Simulation summary

r²SCAN predicts that Mg2NiIr5B2 in P4/mbm has a principal plasma energy ratio ħω_p,mid/ħω_p,max of 0.41, a fraction of incident solar radiation absorbed by a flat surface of 41 %, a T$_{vis}$ (daylight, 200 nm thick film) of 0.00 %, a quasi-static Q$_{LSPR}$ (−ε$_1$/ε$_2$) at 555 nm of 0.03, an optical reflectance for 555 nm light of 54 % and a polarization contrast in reflectance at 555 nm of 9 points.